HSE06 gives the rhombohedral InCuS₂ (112̄0) surface (space group R3m) (5.8 Å thin film) an EA of 4.24 eV. In experiments on InCuS2 (chalcopyrite, I-42d), the electron affinity is 4.04 eV.
r2SCAN+D3(BJ) gives a two-dimensional (2D) nanosheet of orthorhombic Ga₂S₃ (space group Cmc2₁) (number of layers: 2) an EA of 4.62 eV.
PBEsol predicts that the tetragonal Sn₂ZnBeAs₄ (1 0 0) surface (space group I4̄) (11.4 Å thin film) has an EA of 4.12 eV.
HSE06 gives the perovskite CoYbO₃ (0 0 1) surface (10.0 Å thin film) (remark: 4f levels left out) an EA of 3.97 eV.
r²SCAN gives Pb substituting for In in a sheet of InSbSe3 (14.3% Pb) (remark: doubtful) an EA of 5.42 eV.
GAM gives the orthorhombic Zn₂CdTe₃ (1 0 0) surface (space group Cmc2₁) (13.1 Å thin film) an EA of 3.58 eV.
HSE06+D3 gives a two-dimensional (2D) nanosheet of trigonal GaTeSiAs (space group P3m1) (number of layers: 2) (remark: doubtful) an EA of 4.28 eV.
vdW-DF2 gives the orthorhombic ZnMgO₂ (1 0 0) surface (space group Pmma) (19.1 Å thin film) an EA of 3.22 eV.